First-principles data

At the detailed balance with unit sticking on r2SCAN+rVV10//rev-vdW-DF2 level, CH4 adsorbed on Cu(111) (remark: the same calculation in rev-vdW-DF2 missed its lab check on binding energies) shows a log10 of the desorption rate constant in s⁻¹ (200 °C) of 11.0, a log10 of the desorption rate constant in s⁻¹ (300 °C) of 11.1 and a log10 of the desorption rate constant in s⁻¹ (400 °C) of 11.2.

According to rev-vdW-DF2, solid Al2(tmeda)(Me)6 (molecular crystal, space group P21/c, Z = 2 in the primitive cell) has a density of 0.999 g/cm³, a lattice constant along the unique axis of 7.323 Å and a lowest optical phonon wavenumber at Γ of 29 cm-1.

At the scalar-relativistic r2SCAN level, a free pair of neutral carbon and neon atoms (lowest electronic state obtained, classical binary collision, repulsive part of the potential only, carbon on neon at rest, incident energy in the lab frame) (remark: not checked against measurements) shows a nuclear stopping cross section (at 160 eV) of 100 eV Å², a nuclear stopping cross section (at 479 eV) of 161 eV Å², a nuclear stopping cross section (at 1595 eV) of 215 eV Å² and a nuclear stopping cross section (at 4786 eV) of 214 eV Å².

According to TASK, a C dangling bond (backed by three Si, a C adatom over a second-layer C) near the interface of nitrided SiO2 on the polar faces of 4H-SiC (0.4 Å into the amorphous SiO2 from interface 1, the Si face, (0001), of 4H-SiC against nitrided SiO2) (remark: one site in one model; the same calculation in HSE06 missed its lab check) has a transition level above valence band of 4H-SiC (+1/0) of 2.09 eV and a transition level above valence band of 4H-SiC (0/-1) of 2.79 eV.

At the r2SCAN+rVV10 level, polar o-Hf$_{0.5}$Zr$_{0.5}$O$_{2}$ with 3.12% of the cations replaced by Ba and 1.56% of the O sites left vacant as compensation ((111) film, in-plane biaxial strain 0%, a single quasi-random Zr$_{16}$Hf$_{15}$BaO$_{63}$ configuration) shows a mean Born effective charge of Ba of 2.86 e, a mean Born effective charge of Hf of 5.24 e, a mean Born effective charge of Zr of 5.30 e and a mean Born effective charge of O of -2.64 e.

According to harmonic transition-state theory on r2SCAN+rVV10//rev-vdW-DF2, the reaction MoHO2I* → MoO2I* + H* on Mo(110) (remark: the same calculation in rev-vdW-DF2 missed its lab check on barriers; a bond is so stretched that an adsorbate may be little more than its pieces) has a log10 of the backward rate constant in s⁻¹ (300 °C, per site at unit coverages) of 7.5.

At the ωB97M-V//ωB97X-D3(BJ) level, Cl-atom loss on electron ionization of gaseous MoOClBr (products: MoOBr⁺ + Cl + 2 e⁻) (remark: not checked against measurements) shows a thermochemical threshold energy at 0 K of 12.58 eV.

At the r2SCAN+rVV10 level, a free-standing (011) slab of monoclinic (P21/c) Hf$_{0.5}$Zr$_{0.5}$O$_{2}$ with 8 cation layers (ordering: alternating Hf/Zr planes, biaxial strain: +1.5%, adsorbates: none) (remark: not checked against measurements) shows a surface energy (mean of both faces, relative to the equally strained crystal) of 1.82 J/m2, an energy relative to the bulk monoclinic (P21/c) phase without strain of 566.1 meV per cation, an energy of the equally strained crystal that it was cut from relative to the bulk monoclinic (P21/c) phase without strain of 14.8 meV per cation and a magnitude of the difference between its faces' vacuum levels of 0.04 eV.

According to transition-state theory on ωB97M(2)//PBE0-D3(BJ), the gas-phase reaction TiF4 + H2O → TiF3(OH) + HF (remark: not checked against measurements; the saddle lies below the separated products; the barrier from the reactants' complex may be much higher) has a log10 of the rate per molecule in s⁻¹ under 100 Pa of the co-reactant (200 °C) of -0.9, a log10 of the rate per molecule in s⁻¹ under 100 Pa of the co-reactant (300 °C) of -0.1 and a log10 of the rate per molecule in s⁻¹ under 100 Pa of the co-reactant (400 °C) of 0.4.

At the r2SCAN+rVV10 level, Ta_4/Si(100)-p(2×2), clean, asymmetric dimers (best structure from the search, no reaction with the substrate) (remark: this method missed its lab check; may include a change of the surface itself; an atom lies within the surface; the flat form isn't level) shows a binding energy per atom against isolated adatoms (positive if bound) of 0.42 eV.

According to HISS, a-In-Ga-O (In:Ga = 1:1) containing an F_i defect (at a site where it rests at charge -1 as a fluoride ion, with F bonded to In at 2.14 Å, Fermi level at the conduction band minimum, against ½F2) (remark: a learned potential made the glass; not checked against measurements; one site in one model) has a formation energy (charge -1) of -3.69 eV.

According to one-shot HSE06 on r2SCAN+rVV10 orbitals and geometries, a free-standing (0001) film of 5 cation layers cut from layered hexagonal (P63/mmc) ZnO (indexed with a = 3.4 Å, b = 3.4 Å, c = 4.4 Å, no adsorbates) (remark: this method missed its lab check; the k-mesh can miss a band edge) has an ionisation energy (from the bulk band edge, mean of both faces) of 6.69 eV.